Calculated properties

6R-TaS₂, Pt at the Ta position (PtTa) (site 1 of 2), 1/8 substitution
functional: r²SCAN+SOC
density of states N(E) averaged over approximately E_F ± 0.4 eV: 0.493 states/eV per atom

Mg3La3Ir2Au [P-62m]
functional: DFT-PBEsol
formation energy from the elements: -0.60 eV/atom

Ru₆CoAg [P4/mmm, #123], Cd at the Ag position (CdAg), 1/4 substitution
functional: PET-OMat-S (machine-learned potential)
energy of substitution: -0.13 eV

ordered Mg₀.₂Hg₀.₄Zn₀.₄Se [I4̄m2, #119], Cd at the Zn position (CdZn), 1/10 substitution
functional: r²SCAN+rVV10
remark: doubtful: it includes the strain energy of another functional's geometry
energy of substitution: 0.15 eV

Si₅C [P2/m, #10]
functional: DFT-r2SCAN
density of states N(E) averaged over approximately E_F ± 0.4 eV: 0.082 states/eV per atom

Ta₂RuN₃ [P6̄2m, #189]
functional: DFT-r2SCAN
a-axis lattice constant: 5.149 Å
lattice parameter c: 2.881 Å
volumetric mass density: 12.67 g cm⁻³
⟨d_NN⟩: 2.067 Å
minimum atomic pair distance r_min: 2.030 Å

V₃Cr₄ [R3̄, #148], Sn at the vanadium position (Sn_V), 1/12 substitution
functional: DFT-HSE06
energy of substitution: 1.30 eV

Mg₂AlNb₆C₃ [Cm, #8]
functional: DFT-HSE06
mean atomic volume: 15.2 Å³/atom

ordered Ti₂Ru₃BiSb₀.₅As₀.₅ [Cm, #8]
functional: PET-OMAD-S+D3(BJ) (machine-learned potential)
modulus of rigidity (Hill average): 80.30 GPa
isotropic Young's modulus in the Voigt–Reuss–Hill (VRH) scheme: 210.7 GPa
maximum zone-centre phonon frequency ω_max of the modelled cell: 297.9 cm-1
alloy formation enthalpy from the R3m parent compounds Ti₂Ru₃BiSb and Ti₂Ru₃BiAs: 3.967 meV/atom
ν_VRH: 0.312
v_L (polycrystal): 5.309 km/s

IrRh₆Zn [P4/mmm, #123]
functional: DFT (LDA)
density of states N(E) averaged over approximately E_F ± 0.4 eV: 1.090 states/eV per atom

ZrPdIn₂ [P4/mmm, #123], (110) slab, thickness t = 9.1 Å
functional: MVS
density of states N(E) averaged over approximately E_F ± 0.2 eV: 0.591 states/eV per atom

Ca₂LaRuO₆ [Pc, #7], Sr at the Ca position (SrCa) (6-fold site), 1/8 substitution
functional: r²SCAN+D3(BJ)
remark: not the ground state; doubtful: it includes the strain energy of another functional's geometry
energy of substitution: 0.99 eV